Calculated properties

Ag2HfWO6 (space group R3, #146); PBEsol; computed minimum vertical band gap: 2.026 eV
ordered Hg0.5Zn0.5S0.75Te0.25 (space group Cm, #8); HSE12s; computed minimum vertical band gap: 1.062 eV; median ħω of optical transitions: 5.512 eV